When ordered KTa0.5Nb0.5O3 [P4/mmm] (+1.8% shear, axes [001] and [100]) is calculated with PBEsol (remark: doubtful), the mh* (harmonic average over directions) is 1.450 mₑ.
We ran PBE+SOC on GaAlP2 [Pmc21] (+2.25% shear strain between [010] and [001]) and found that its mh* (harmonic average over directions) is 0.365 mₑ.
We ran PBEsol on Sc2GaAl3N6 [Cm] (remark: doubtful) and found that its mh* (harmonic average over directions) is 2.599 mₑ.
When matlockite-type BaFCl [P4/nmm] is calculated with WC, the mh* (harmonic average over directions) is 1.504 mₑ.